Computed values

formula	case	method	shortest bond length from Cr to water [Å]	longest bond length from Cr to water [Å]
[Cr(H2O)6]2+ cation in aqueous media	six-coordinate octahedral, quintet spin state	B3LYP-D4/C-PCM with no outer waters	2.092	2.415